First-principles data

1. rhombohedral CdGa4P4S (space group R3m): PET-OMAD-S (machine-learned potential) single-crystal elastic constant C44 33.18 GPa, Poisson's ratio (Hill) 0.280, v_L (polycrystal) 5.372 km s⁻¹, polycrystalline shear wave velocity 2.969 km s⁻¹, elastic-constant Debye temperature T_D 357.6 K
2. tetragonal RuCo2PdNi4 (space group P-4m2): SevenNet-l3i5 (machine-learned potential) single-crystal elastic constant C44 119.5 GPa, Poisson's ratio (Hill) 0.324, v_L (polycrystal) 5.805 km s⁻¹, polycrystalline shear wave velocity 2.960 km s⁻¹, elastic-constant Debye temperature T_D 433.4 K
3. tetragonal ordered In0.25Ga0.5Al0.25As (space group P-42m): PET-MAD-S 1.6 (machine-learned potential) single-crystal elastic constant C44 46.13 GPa, Poisson's ratio (Hill) 0.260, empirically estimated Vickers hardness 5.372 GPa, v_L (polycrystal) 4.691 km s⁻¹, polycrystalline shear wave velocity 2.671 km s⁻¹, elastic-constant Debye temperature T_D 305.6 K
4. Na3TaS4 (space group I-42m): MACE-MPA-0 (machine-learned potential) single-crystal elastic constant C44 8.89 GPa, Poisson's ratio (Hill) 0.353, v_L (polycrystal) 3.393 km s⁻¹, polycrystalline shear wave velocity 1.617 km s⁻¹, elastic-constant Debye temperature T_D 176.0 K
5. rhombohedral BaNbSb2 (space group R-3m): PET-OMAD-S (machine-learned potential) single-crystal elastic constant C44 50.49 GPa, Poisson's ratio (Hill) 0.331, v_L (polycrystal) 3.620 km s⁻¹, polycrystalline shear wave velocity 1.820 km s⁻¹, elastic-constant Debye temperature T_D 198.2 K
6. WCo4Al5 (space group P4/mmm): PET-OMat-S (machine-learned potential) single-crystal elastic constant C44 134.0 GPa, Poisson's ratio (Hill) 0.280, v_L (polycrystal) 6.421 km s⁻¹, polycrystalline shear wave velocity 3.547 km s⁻¹, elastic-constant Debye temperature T_D 509.1 K
7. tetragonal LaAgSbF (space group P4/nmm): PET-MAD-S 1.6 (machine-learned potential) single-crystal elastic constant C44 37.38 GPa, Poisson's ratio (Hill) 0.331, v_L (polycrystal) 3.864 km s⁻¹, polycrystalline shear wave velocity 1.944 km s⁻¹, elastic-constant Debye temperature T_D 233.5 K
8. tetragonal Hg2GeTe4 (space group I-42m): PET-OMAD-S (machine-learned potential) single-crystal elastic constant C44 16.13 GPa, Poisson's ratio (Hill) 0.306, v_L (polycrystal) 2.223 km s⁻¹, polycrystalline shear wave velocity 1.176 km s⁻¹, elastic-constant Debye temperature T_D 121.3 K
9. tetragonal ZrNi5As (space group P4/mmm): SevenNet-0 (machine-learned potential) single-crystal elastic constant C44 59.84 GPa, Poisson's ratio (Hill) 0.382, v_L (polycrystal) 5.369 km s⁻¹, polycrystalline shear wave velocity 2.350 km s⁻¹, elastic-constant Debye temperature T_D 333.0 K
10. cubic FePd7 (space group Fm-3m): LDA single-crystal elastic constant C44 104.6 GPa, maximum local spin moment 3.280 Bohr magnetons, MAE (positive for easy axis) 0.000 meV/atom, MAE per unit volume (positive for easy-axis anisotropy) 0.000 MJ/m³, local orbital moment on the most magnetic species 0.073 Bohr magnetons, Poisson's ratio (Hill) 0.351
11. tetragonal CaMgZnSi2 (space group I-4m2): MACE-MPA-0 (machine-learned potential) single-crystal elastic constant C44 26.94 GPa, Poisson's ratio (Hill) 0.264, v_L (polycrystal) 5.603 km s⁻¹, polycrystalline shear wave velocity 3.172 km s⁻¹, elastic-constant Debye temperature T_D 389.1 K
12. hexagonal Ni9InSn2 (space group P-6m2): PET-OMat-S (machine-learned potential) single-crystal elastic constant C44 70.71 GPa, Poisson's ratio (Hill) 0.417
13. tetragonal Rb5RhTeO2 (space group P4/mmm): BEEF-vdW single-crystal elastic constant C44 7.48 GPa, maximum local spin moment 1.332 Bohr magnetons, Poisson's ratio (Hill) 0.281, v_L (polycrystal) 2.916 km s⁻¹, polycrystalline shear wave velocity 1.609 km s⁻¹, elastic-constant Debye temperature T_D 161.3 K
14. tetragonal ScZr4TiPb4 (space group P4/m): PET-OMat-S (machine-learned potential) single-crystal elastic constant C44 67.57 GPa, Poisson's ratio (Hill) 0.270, v_L (polycrystal) 4.170 km s⁻¹, polycrystalline shear wave velocity 2.340 km s⁻¹, elastic-constant Debye temperature T_D 269.7 K
15. rhombohedral AuScO2 (space group R-3m): SevenNet-l3i5+D3(BJ) (machine-learned potential) single-crystal elastic constant C44 16.24 GPa, Poisson's ratio (Hill) 0.386, v_L (polycrystal) 4.734 km s⁻¹, polycrystalline shear wave velocity 2.039 km s⁻¹, elastic-constant Debye temperature T_D 285.3 K
16. trigonal ordered Zn0.5Hg0.5S0.25Te0.75 (space group P3m1): MACE-MPA-0+D3(BJ) (machine-learned potential) single-crystal elastic constant C44 11.48 GPa, Poisson's ratio (Hill) 0.361, v_L (polycrystal) 3.158 km s⁻¹, polycrystalline shear wave velocity 1.475 km s⁻¹, elastic-constant Debye temperature T_D 159.8 K
17. tetragonal Au5Li4 (space group I4/mmm): PET-MAD-S 1.6 (machine-learned potential) single-crystal elastic constant C44 23.09 GPa, Poisson's ratio (Hill) 0.384, v_L (polycrystal) 2.779 km s⁻¹, polycrystalline shear wave velocity 1.208 km s⁻¹, elastic-constant Debye temperature T_D 159.6 K
18. rhombohedral ZnSc2O (space group R-3m): SevenNet-l3i5 (machine-learned potential) (remark: doubtful: it relaxed to a cell whose proportions differ from the given one's by over 8%) single-crystal elastic constant C44 72.15 GPa, Poisson's ratio (Hill) 0.311, v_L (polycrystal) 7.339 km s⁻¹, polycrystalline shear wave velocity 3.846 km s⁻¹, elastic-constant Debye temperature T_D 506.5 K
19. tetragonal HfZr4C4O (space group I4/mmm): SevenNet-l3i5 (machine-learned potential) single-crystal elastic constant C44 109.0 GPa, Poisson's ratio (Hill) 0.286, v_L (polycrystal) 7.257 km s⁻¹, polycrystalline shear wave velocity 3.971 km s⁻¹, elastic-constant Debye temperature T_D 562.5 K
20. tetragonal Cu2TlIn5P4S4 (space group I-42m): MACE-MPA-0 (machine-learned potential) single-crystal elastic constant C44 31.94 GPa, Poisson's ratio (Hill) 0.337, v_L (polycrystal) 4.341 km s⁻¹, polycrystalline shear wave velocity 2.154 km s⁻¹, elastic-constant Debye temperature T_D 248.0 K
21. cubic CdHfPd2 (space group Fm-3m): PBEsol single-crystal elastic constant C44 74.65 GPa, Poisson's ratio (Hill) 0.386, v_L (polycrystal) 4.175 km s⁻¹, polycrystalline shear wave velocity 1.801 km s⁻¹, elastic-constant Debye temperature T_D 235.9 K
22. tetragonal Ti2WGe2 (space group P4/mbm): PET-OMat-S (machine-learned potential) single-crystal elastic constant C44 105.6 GPa, Poisson's ratio (Hill) 0.264, v_L (polycrystal) 5.660 km s⁻¹, polycrystalline shear wave velocity 3.206 km s⁻¹, elastic-constant Debye temperature T_D 423.7 K
23. tetragonal BeFe2Si (space group P4/mmm): HSE06 (remark: doubtful: it relaxed to a cell whose proportions differ from the given one's by over 8%) single-crystal elastic constant C44 15.35 GPa, maximum local spin moment 2.722 Bohr magnetons
24. Ti2Ir2In (space group P4/mbm): MACE-MPA-0 (machine-learned potential) single-crystal elastic constant C44 61.00 GPa, Poisson's ratio (Hill) 0.323, v_L (polycrystal) 4.503 km s⁻¹, polycrystalline shear wave velocity 2.302 km s⁻¹, elastic-constant Debye temperature T_D 300.9 K